First-principles data

GGA-PBEsol gives a neutral iron monovacancy (site 2 of 2) in trigonal Sr2LaFe3O9 (space group P-3m1) (45-atom cell, chemical potentials of the pure elements) an energy of formation of 3.5 eV.
r²SCAN gives a neutral oxygen monovacancy (site 3 of 4) in orthorhombic cadmium titanium oxide (space group Pmc2_1) (40-atom cell, chemical potentials of the pure elements) an energy of formation of 4.8 eV.